Calculated properties

LDA predicts that ScAlN2 (space group R3m) (+1% biaxial strain in the (0001) plane) has an energy relative to the unstrained cell of 2.242 meV/atom and a mean in-plane stress, positive in tension of 3.343 GPa.
TM gives tetragonal Al₂As₂InP (space group I4̄m2) (uniaxial strain ∥ [110]: -2%) an energy relative to the unstrained cell of 1.892 meV/atom and a uniaxial stress, positive in tension of -1.246 GPa.
PET-OMat-S+D3(BJ) (machine-learned potential) gives tetragonal AsMg₄P₂Rb (space group P4/mmm) (uniaxial strain ∥ [100]: +3.6%) an energy relative to the unstrained cell of 8.026 meV/atom and a uniaxial stress, positive in tension of 2.954 GPa.
r2SCAN+rVV10 gives monoclinic Nb₂O₅ (space group C2/m) (+1.6% [100] uniaxial strain, lateral dimensions fixed) (remark: doubtful: it relaxed to a cell whose proportions differ from the given one's by over 8%) an energy relative to the unstrained cell of 2.228 meV/atom and a uniaxial stress, positive in tension of 2.681 GPa.
r²SCAN gives anhydrite II (CaO₄S) (+1.6% [100] uniaxial strain, lateral dimensions fixed) an energy relative to the unstrained cell of 1.291 meV/atom and a uniaxial stress, positive in tension of 1.970 GPa.
MACE-MPA-0 (machine-learned potential) gives Ti2W3 (space group R-3m) (+3% biaxial strain in the (0001) plane) an energy relative to the unstrained cell of 27.87 meV/atom and a mean in-plane stress, positive in tension of 9.169 GPa.
r²SCAN predicts that monoclinic Ga₂S₃ (space group Cc) (uniaxial strain ∥ [010]: -0.5%) has an energy relative to the unstrained cell of 0.098 meV/atom and a uniaxial stress, positive in tension of -0.285 GPa.
r²SCAN predicts that orthorhombic GeO₂ (space group Ima2) (uniaxial strain ∥ [100]: -1%) has an energy relative to the unstrained cell of 0.273 meV/atom and a uniaxial stress, positive in tension of -0.440 GPa.
MACE-MPA-0 (machine-learned potential) predicts that A15 AuV₃ (under biaxial strain of -2.4% in the (001) plane) has an energy relative to the unstrained cell of 11.58 meV/atom and a mean in-plane stress, positive in tension of -6.547 GPa.
TM predicts that cubic F₃HLi₄ (space group Pm3̄m) (applied [110]–[001] shear of +1.5%) has an energy relative to the unstrained cell of 0.320 meV/atom and a shear stress of 0.923 GPa.
TPSS gives orthorhombic ordered Sn₀.₂₅Si₀.₂₅Ge₀.₅ (space group Pmm2) (uniaxial strain ∥ [100]: -0.8%) an energy relative to the unstrained cell of 0.309 meV/atom and a uniaxial stress, positive in tension of -0.608 GPa.
PBEsol predicts that GaAl3As3Sb (space group P3m1) (+2.4% biaxial strain in the (0001) plane) has an energy relative to the unstrained cell of 12.07 meV/atom and a mean in-plane stress, positive in tension of 3.177 GPa.